First-principles data

LDA predicts that the neutral Ca vacancy (V<sub>Ca</sub>) in As1 Ca1 H1 Mn1 (space group P4/nmm) (32-atom supercell, elemental reference states) (remark: doubtful: it includes the strain energy of another functional's geometry) has a formation energy of 3.77 eV.
HSE06 predicts that Ge2 W1 Zr2(100) (space group P4/mbm) (slab thickness = 10.2 Å) (remark: doubtful: it includes the strain energy of another functional's geometry) has a surface energy of 2.51 J/m2.